Simulation summary

Compound, System, Method, Remark, Result
orthorhombic Sb2Se3(100) covered by tetragonal MnPt(001), -, r²SCAN+rVV10, this method failed a lab check: work of separation, W_sep 1.63 J/m2
P-6m2 WC(10-10) on P-3m1 Pr2O3(0001), -, r²SCAN+rVV10, this method failed a lab check: work of separation, W_sep 1.39 J/m2
Sc on GaN(000-1), -, r2SCAN meta-GGA, -, interfacial energy -5.45 J/m2
orthorhombic BaB2Se6(001) covered by hexagonal YSi2(10-10), -, r²SCAN+rVV10, this method failed a lab check: work of separation, W_sep 0.29 J/m2
NiSb gate on ZrO2, -, r2SCAN meta-GGA, a learned potential made the glass; this method failed a lab check: effective work function on HfO₂, effective work function (EWF) 4.706 eV
RhGa/SiGe(110) stack, -, r²SCAN with HSE06 band edges, this method failed its lab check, n-type SBH 0.72 eV; p-type SBH 0.31 eV
cubic InSb(110) covered by orthorhombic BaPd(010), -, r²SCAN+rVV10, this method failed a lab check: work of separation, W_sep 1.15 J/m2
tetragonal MnF2(110) covered by orthorhombic AlInN2(010) [wurtzite (10-10)], -, r²SCAN+rVV10, -, W_sep 0.91 J/m2; minimum distance across the interface d_min 2.11 Å; interface dipole -1.20 eV
"CdTe0.75Se0.25/Mg0.9375Cd0.0625Te heterojunction, (001) orientation, at the in-plane lattice constant of CdS0.25Te0.75", -, HSE06 + spin-orbit coupling, -, conduction band discontinuity ΔE_c (positive if higher in Mg0.9375Cd0.0625Te) 1.186 eV; valence band discontinuity ΔE_v (positive if higher in CdTe0.75Se0.25) 0.526 eV; computed E_g(CdTe0.75Se0.25) 1.132 eV; computed E_g(Mg0.9375Cd0.0625Te) 2.844 eV
NiPd gate on Al2O3, -, r²SCAN with HSE06 band edges, a learned potential made the glass; doubtful, p-type SBH 3.58 eV
Bi(0001) on V-ended V2AlC(0001) (211 MAX structure), -, r²SCAN+rVV10, -, W_sep 1.73 J/m2; Young's contact angle 0 °; metal–substrate distance 2.46 Å
"crystalline HfZrN2 gate on Al2O3, interfacial oxygen 4.5 nm⁻²", -, r2SCAN meta-GGA, a learned potential made the glass; this method failed its lab check, effective work function (EWF) 4.190 eV
Ni2Ge/In2AsP(001) stack, -, r2SCAN meta-GGA, -, interfacial energy 0.89 J/m2
RhSn2/Ge(001) stack, -, r²SCAN with HSE06 band edges, this method failed its lab check, n-type SBH 0.62 eV; p-type SBH 0.03 eV
"Ga0.4375In0.5625P/AlP0.5As0.5 heterojunction, (001) orientation, at the in-plane lattice constant of AlAs0.75P0.25", -, HSE06 + spin-orbit coupling, -, conduction band discontinuity ΔE_c (positive if higher in AlP0.5As0.5) -0.213 eV; valence band discontinuity ΔE_v (positive if higher in Ga0.4375In0.5625P) 0.346 eV; computed E_g(Ga0.4375In0.5625P) 1.853 eV; computed E_g(AlP0.5As0.5) 1.985 eV
"tetragonal ZnSnAs2(100) covered by cubic CuBr(100), fit 3", -, r²SCAN+rVV10, -, closest atomic contact across the interface 2.28 Å
In on AlGaN2(000-1), -, r2SCAN meta-GGA, -, interfacial energy 1.46 J/m2
Re(0001) in contact with HfN(110) (rock salt structure), -, r²SCAN+rVV10, -, W_sep 4.40 J/m2; work of adhesion (capped at twice the metal surface energy) 4.40 J/m2; Young's contact angle 68 °; metal–substrate distance 2.14 Å
monoclinic HfZrO4(001) [ferroelectric hafnia (100)] covered by rhombohedral RhF3(01-12), -, r²SCAN+rVV10, -, W_sep 2.31 J/m2; minimum distance across the interface d_min 2.00 Å; interface dipole 0.73 eV
hexagonal BeO(11-20) covered by cubic RuSi(110), -, r²SCAN+rVV10, -, W_sep 0.59 J/m2; minimum distance across the interface d_min 1.79 Å; interface dipole 1.82 eV
orthorhombic Si2N2O(110) covered by orthorhombic CdP2(010), -, r²SCAN+rVV10, -, W_sep 0.75 J/m2; minimum distance across the interface d_min 2.24 Å; interface dipole -2.12 eV
Ca(001) in contact with CaWO4(112) (scheelite structure), -, r²SCAN+rVV10 with HSE06 band edges, -, n-type SBH 0.82 eV
Hf3Nb gate on ZrO2, -, r²SCAN with HSE06 band edges, a learned potential made the glass; doubtful, p-type SBH 4.216 eV
Fe(110) in contact with SnO2(110) (rutile structure), -, r²SCAN+rVV10, this method failed a lab check: a work of adhesion's change between two substrates, W_sep 2.40 J/m2; work of adhesion (capped at twice the metal surface energy) 2.40 J/m2; Young's contact angle 99 °
substitutional In on the Ga site at the Pd(001)/GaN(0001) interface, 1.42×10¹⁴ cm⁻², r2SCAN meta-GGA, an idealized interface; this method failed its lab check on Si and Ge, energy of segregation to the interface from within GaN -0.98 eV; ΔSBH for electrons (doped − undoped) 0.12 eV
Fm-3m NbC(100) on Fm-3m Li2O(111), -, r²SCAN+rVV10 with HSE06 band edges, this method failed a lab check: a barrier's change between two metals on one substrate, n-type SBH 3.81 eV; p-type SBH 2.86 eV
Hg0.375Mg0.625Se0.75Te0.25/Hg0.375Cd0.625S0.625Te0.375 on CdS0.25Se0.75(001), -, HSE06 + spin-orbit coupling, -, conduction band discontinuity ΔE_c (positive if higher in Hg0.375Cd0.625S0.625Te0.375) -0.455 eV; valence band discontinuity ΔE_v (positive if higher in Hg0.375Mg0.625Se0.75Te0.25) -0.215 eV; computed E_g(Hg0.375Mg0.625Se0.75Te0.25) 1.406 eV; computed E_g(Hg0.375Cd0.625S0.625Te0.375) 0.737 eV
Ni(111) in contact with CaWO4(001) (scheelite structure), -, r²SCAN+rVV10 with HSE06 band edges, -, n-type SBH 1.52 eV
"crystalline Ta3W gate on Al2O3, interfacial oxygen 7 nm⁻²", -, r2SCAN meta-GGA, a learned potential made the glass; this method failed its lab check, effective work function (EWF) 4.349 eV
Pm-3m TmAu(111) on R-3m Sb2Te3(0001), -, r²SCAN+rVV10, -, minimum distance across the interface d_min 2.96 Å; interface dipole -1.80 eV
RhTc gate on HfO2, -, r2SCAN meta-GGA, a learned potential made the glass; this method failed a lab check: effective work function on HfO₂, effective work function (EWF) 4.335 eV
Mg2Cu/AlN(0001) stack, -, r2SCAN meta-GGA, -, interfacial energy 1.39 J/m2